Computed values

r2SCAN meta-GGA predicts that diffusion of Hf along the fcc Rh Σ5 (310)[001] symmetric tilt GB (remark: this method missed its lab check; may depend on the cell's width) has a migration barrier of the Hf interstitial or interstitialcy (along [1-30]) of 1.60 eV.

DFT (PBEsol) predicts that Hf diffusion along the coincidence interface of Cu(111) with Ti-terminated TiN(111) (matched at 4:3 surface cells, rotated by 30°, TiN strained by -2.4% and -2.4%) (remark: the same calculation in r2SCAN missed its lab check; an idealized interface; may depend on the cell's width) has a migration barrier of the Hf interstitial or interstitialcy (along [-101]) of 2.00 eV and a migration barrier of the Hf interstitial or interstitialcy (along [1-21]) of 2.00 eV.